[scalar-relativistic r²SCAN] single gas-phase pair of neutral Sc and Xe atoms, interaction energy as a fraction of the bare internuclear repulsion, lowest state identified (remark: not checked against measurements): ratio of the interatomic potential to the unscreened nuclear Coulomb repulsion at 1.2 Å = 0.00665, ratio of the interatomic potential to the unscreened nuclear Coulomb repulsion at 1.3 Å = 0.00512, ratio of the interatomic potential to the unscreened nuclear Coulomb repulsion at 1.4 Å = 0.00394, ratio of the interatomic potential to the unscreened nuclear Coulomb repulsion at 1.5 Å = 0.00301, ratio of the interatomic potential to the unscreened nuclear Coulomb repulsion at 1.6 Å = 0.00229, ratio of the interatomic potential to the unscreened nuclear Coulomb repulsion at 1.8 Å = 0.00131
[rev-vdW-DF2//r²SCAN+rVV10] clean Ru(0001), reaction WCl5 → WCl4* + Cl* (dissociative adsorption), surface supercell of 1.01 nm² (remark: r2SCAN+rVV10 missed its lab check on barriers): activation energy from the adsorbed state = 0.17 eV, energy of the transition state above the separated reactants = -4.55 eV
[HSE06 on r²SCAN geometries] amorphous GaZnO_x (Ga/Zn = 1/2), Ga atom (bonded to 4 O at 1.79 to 1.86 Å), quenched structure 2, no defects (remark: such values missed their lab check; a learned potential made the glass): nuclear quadrupole coupling constant C_Q of ⁷¹Ga = -12.3 MHz
[B2GP-PLYP-D3(BJ)//ωB97X-D3(BJ)] gas-phase dissociation SiMe2(SiMe3) → SiMe(SiMe3) + CH3 (remark: not checked against measurements): BDE(0 K) = 2.93 eV
[ωB97M-V//r²SCAN+rVV10] C2H6 adsorbed on bare Si(100), with buckled dimers (p(2×2)), coverage 0.85 per nm², intact (remark: the same calculation in r2SCAN+rVV10 missed its lab check): electronic adsorption energy ΔE_ads, exothermic negative = -0.35 eV
[a collision-limit estimate on PBE0-D3(BJ)] gas-phase reaction Ta(NtBu)Cl3 → Ta(NtBu)Cl2 + Cl (remark: not checked against measurements): common logarithm of an upper bound on the high-pressure-limit rate constant in s⁻¹ at 200 °C = -34.1, common logarithm of an upper bound on the high-pressure-limit rate constant in s⁻¹ at 300 °C = -25.0, common logarithm of an upper bound on the high-pressure-limit rate constant in s⁻¹ at 400 °C = -18.6
[r²SCAN] zinc-blende aluminum arsenide, Ge incorporated on the Al sublattice (Ge_Al) (remark: this charge state isn't settled): shortest Ge–As bond length, q = 0 = 2.52 angstrom, off-center distance of the Ge dopant, charge state 0 = 0.07 angstrom
[r²SCAN+rVV10] wurtzite Al0.75Sc0.25N with Si on 6.25% of the cation sites and compensating vacancies on 2.08% of the cation sites, (0001) film at +1% biaxial strain, one quasi-random Al32Sc12Si3N48 cell: average volume per cation = 22.52 Å3, lattice parameter ratio c/a = 1.523, average internal cell parameter u, in units of c = 0.3972, average biaxial film stress σf (compressive negative) = 3.4 GPa
[HSE06] beta-silicon nitride, Mg incorporated on the Si sublattice next to O incorporated on the N sublattice (Mg_Si–O_N), charge +1, spin 1, on the N site with 3 Si at a mean 1.74 Å, about C1 symmetry, nucleus: Si with 4 N at 1.72 to 1.74 Å, 4.11 Å from the atom with the most spin, mean of 2 alike (remark: the isotropic part lacks core polarization): weakest principal silicon-29 hyperfine coupling = 13.5 MHz, intermediate-magnitude principal value of the ²⁹Si hyperfine tensor = 13.6 MHz, silicon-29 hyperfine interaction along the principal axis of strongest coupling = 13.9 MHz
[LDA] wurtzite GaN with Mg on 16.7% of the cation sites and Si on 16.7% of the cation sites, (0001) film at +2% biaxial strain, one quasi-random Ga32Mg8Si8N48 cell, single domain (remark: not checked against measurements): piezoelectric coefficient e33 = 1.28 C/m2, piezoelectric coefficient e31 = -0.31 C/m2, piezoelectric coefficient e15 = -0.21 C/m2, piezoelectric modulus e31,f of a laterally clamped film = -0.69 C/m2
[transition-state theory on rev-vdW-DF2//r²SCAN+rVV10] clean Pt(111), reaction Ru(tmm)(CO)3 → Ru(tmm)(CO)2* + CO* (Ru(tmm)(CO)3 = tricarbonyl(trimethylenemethane)ruthenium) at a full inhibitor layer of ethanol (bound by EtOH → C2H5O* + ½ H2; 4.2 per nm²), in-plane cell area 1.67 nm², pressure of the gas 10 Pa (remark: not checked against measurements; from a constrained structure, not a true saddle; the reference layer relaxed to a lower form; the top may be a constrained point on the way into the layer; with estimated vibrations): log10 of the net rate per site in s⁻¹ at 150 °C, ignoring competing reactions = -25.1, log10 of the net rate per site in s⁻¹ at 250 °C, ignoring competing reactions = -20.7, log10 of the net rate per site in s⁻¹ at 350 °C, ignoring competing reactions = -17.7
[DD-PBE0 on HSE06 geometries] α-quartz silicon dioxide, Nb incorporated on the Si sublattice (Nb_Si), charge -1, spin 1, about C2 symmetry, nucleus: Si with 4 O at 1.58 to 1.63 Å, 3.17 Å from the atom with the most spin, mean of 2 alike: N↑ − N↓ in the atom's Voronoi cell = 0.002 electrons
[scalar-relativistic PBE0] single gas-phase pair of neutral Sc and Re atoms, state: lowest found, energy reference: free atoms (remark: not checked against measurements; lacks spin-orbit coupling, which matters here): interatomic potential at 1 Å = 130.7 eV, interatomic potential at 1.1 Å = 78.93 eV, interatomic potential at 1.2 Å = 47.23 eV, interatomic potential at 1.3 Å = 27.45 eV, interatomic potential at 1.4 Å = 15.22 eV, interatomic potential at 1.5 Å = 7.952 eV
[rev-vdW-DF2] Co(0001) with adsorbed CH2N: closest C(ads)–Co(surf) contact = 2.12 angstrom, closest N(ads)–Co(surf) contact = 1.86 angstrom, intra-adsorbate C–H bond length = 1.10 angstrom, intra-adsorbate C–N bond length = 1.35 angstrom
[transition-state theory on optB88-vdW//r²SCAN+rVV10 (no better than guessing on published processes)] bare Mo(110) versus methylated amorphous SiO2 (a model of SiOCH), with 2.8 Si-CH3 and 1.4 OH per nm², initial uptake of bis(ethylcyclopentadienyl)ruthenium after the inhibitor aniline (100 Pa; a full layer wherever it stays), p_precursor = 10 Pa (remark: r2SCAN+rVV10 missed its lab check on sticking probabilities; first steps on ideal surfaces, not a film's selectivity; one patch of a glass that a learned potential made; the limits are for a further step that takes 1 s or no time; the slab may have a lower form; this approach missed its lab check on selectivity; uptake on SiOCH is rough): lower limit of log10 of the uptake-rate ratio Mo(110)/SiOCH at 150 °C = -17.6, lower limit of log10 of the uptake-rate ratio Mo(110)/SiOCH at 250 °C = -12.2, lower limit of log10 of the uptake-rate ratio Mo(110)/SiOCH at 350 °C = -11.1, log10(uptake rate on Mo(110) / uptake rate on SiOCH) at 150 °C, upper limit = -5.1, log10(uptake rate on Mo(110) / uptake rate on SiOCH) at 250 °C, upper limit = -5.1, log10(uptake rate on Mo(110) / uptake rate on SiOCH) at 350 °C, upper limit = -5.1
[PBE0-D3(BJ)/SMD//B3LYP-D4] aqueous wet-etch step in which HF breaks the Si-Br bond of Si(SiH3)3-Br (a cluster model for silicon previously etched with a halogen), 3 extra explicit H2O, [etchant] = 1 M, associative pathway (remark: this method missed its lab check; rough, as its top isn't a saddle): ΔG‡ at 25 °C (maximum rise in G from the reactants or any prior minimum) = 48.0 kJ/mol, common logarithm of the transition-state theory (TST) rate per bond per second in 1 molar etchant at 25 °C = 4.4
[RPBE//rev-vdW-DF2] Ir(CH2CHCHCH2)* → Ir* + CH2CHCHCH2* on the Ir(111) surface: intrinsic activation energy of the surface step, from the adsorbed reactant = 1.67 eV
[PW6B95-D3(BJ)//ωB97X-D3(BJ)] intermediate of the gas-phase ligand exchange Ir(acac)(CO)2 + SiH(CH3)3 → IrH(CO)2 + Si(CH3)3(OC(CH3)(CHC(CH3)(O))), singlet, whose only reacting bonds are the old Ir-O and the new Ir-H; acac: acetylacetonate (remark: not checked against measurements): H − H(separated reactants) at 298 K = -20.9 kJ/mol
[r²SCAN] amorphous In-Ga-Zn oxide (In:Ga:Zn = 3:2:1), In atom (bonded to 5 O at 2.04 to 2.23 Å), defect-free, quenched sample 2 (remark: such values missed their lab check, which had only other elements; a learned potential made the glass): C_Q(¹¹⁵In) = -194 MHz, ηQ = 0.30
[ωB97X-D3(BJ)] gaseous Hf(OSiF(OSiH3)2)Cp2Cl: dipole moment = 4.63 D
[r²SCAN+rVV10] Al adatom on free-standing 1H-phase MoS2 monolayer under 2% biaxial tension with a top-face and a bottom-face S vacancy placed as close as possible (remark: not checked against measurements; a trap on the path costs more to leave): through-sheet diffusion barrier from where the atom lands = 1.49 eV
[transition-state theory on ωB97M(2)//PBE0-D3(BJ)] the gas-phase reaction ZrCp2Cl2 + H2O → ZrCp2Cl(OH) + HCl (remark: not checked against measurements; the saddle lies below the separated products; the barrier from the reactants' complex may be much higher): log10(k′/s⁻¹), with k′ the pseudo-first-order rate constant at 100 Pa co-reactant and 200 °C = -1.5, log10(k′/s⁻¹), with k′ the pseudo-first-order rate constant at 100 Pa co-reactant and 300 °C = -0.9, log10(k′/s⁻¹), with k′ the pseudo-first-order rate constant at 100 Pa co-reactant and 400 °C = -0.5
[PBE0-D3(BJ)] gaseous W(CO)5(PH3): r_min(W–C), centre to ligand = 2.005 angstrom, largest W-C separation between central W and a ligand C = 2.038 angstrom, W-P bond length (central atom to ligand) = 2.474 angstrom, intrinsic atomic orbital charge on the central W = 0.11 e, Bader partial charge on the W centre = 1.43 e
[ωB97X-D3(BJ)] gaseous PtCp(OH)⁻, doublet, rearranged, anion of: (cyclopentadienyl)(hydroxo)platinum: charge on the Pt atom from Hirshfeld population analysis (HPA) = 0.01 e, spin population (Hirshfeld) of the platinum atom = 0.55
[PBE0-D3(BJ)//ωB97X-D3(BJ)] TaF5 + SiF2 → Ta(SiF3)F4 (insertion, gas phase) (remark: the same calculation in ωB97M-V missed its lab check on transition metals' reaction enthalpies): enthalpy of reaction at 298 K = -106.6 kJ/mol
[r²SCAN] amorphous InGaO_x (In/Ga = 1/1), In atom (with a share of the trapped electrons; neighbours O at 2.14, 2.17, 2.20 and 2.32 Å; nearest metal In at 3.04 Å; 5.16 Å from the defect) at interstitial H (charge -1; as a hydroxyl; nearest metals In at 2.4 Å, Ga at 2.5 Å, In at 2.5 Å, In at 2.7 Å and Ga at 3.0 Å) (remark: such values missed their lab check, which had only other elements; a learned potential made the glass; metals trap two of the electrons, and in HSE06 such forms are almost never as stable as charge +1; includes a lasting rearrangement of the glass): C_Q(¹¹⁵In) = 340 MHz, ηQ = 0.16
[r²SCAN] V_O with added H near the a-HfO2/a-In2O3 interface, a-In2O3 side of interface 1, d = 1.3 Å (remark: one site in one model; one charge is only metastable; the glass itself may hold the carrier; the passivant doesn't stay bonded at the defect; its depth differs with its charge; the same calculation in HSE06 missed its lab check): +3/+1 CTL referenced to the VBM of amorphous In2O3 = 2.03 eV
[r²SCAN+rVV10//rev-vdW-DF2] AlF on Al/Rh-terminated RhAl(110) (remark: the same calculation in rev-vdW-DF2 missed its lab check on binding energies): ΔG of adsorption at 200 °C and a pressure of 10 Pa, harmonic adsorbate model = -2.26 eV, ΔG of adsorption at 300 °C and a pressure of 10 Pa, harmonic adsorbate model = -2.02 eV, ΔG of adsorption at 400 °C and a pressure of 10 Pa, harmonic adsorbate model = -1.79 eV
[HISS] N_O defect in a-In-Ga-Zn-O with a cation ratio of In:Ga:Zn = 2:2:1, four-coordinate oxygen site, bonds of 2.12, 2.19 and 2.25 Å to In and 2.13 Å to Zn before the defect is introduced (remark: a learned potential made the glass; not checked against measurements, and a related check on crystals missed; a single hole may be bound too weakly; one site in one model): trap depth Ec − Et (+1/0) = 1.04 eV, trap depth Ec − Et (0/-1) = 1.38 eV, trap level Et − Ev (+1/0) = 2.29 eV, trap level Et − Ev (0/-1) = 1.95 eV
[CCSD(T)//ωB97X-D3(BJ)] the gas-phase dissociative electron attachment e⁻ + NbMe → Nb⁻ + CH3 (remark: not checked against measurements; an atom's spin-orbit lowering may be too small): 0 K thermochemical threshold energy = 1.68 eV
[r²SCAN-D4//ωB97X-D3(BJ)] dissociation of ZrOCl2 into ZrCl2 and O in the gas phase (remark: not checked against measurements): BDE(0 K) = 7.56 eV
[r²SCAN] O vacancy in the interfacial region between Al2O3 and the As-terminated In0.5Ga0.5As(001) substrate, 1.0 Å into the amorphous Al2O3 from interface 1, the upper As-terminated (001) face of In0.5Ga0.5As against Al2O3, total charge +1, reaction: H in the O vacancy → the vacancy + H on a nearby anion (remark: one path at one site in one model; more than one step, with one saddle converged; only H's modes are counted; not checked against measurements): ΔZPE of the forward barrier for H = -0.082 eV, ZPE correction to the forward barrier (D) = -0.058 eV, ΔZPE‡_rev (H) = -0.166 eV, zero-point energy correction to the reverse barrier for deuterium = -0.117 eV, ZPE correction to ΔE_rxn with ordinary hydrogen (protium) = 0.084 eV, ZPE(final state) − ZPE(initial state), D isotope = 0.060 eV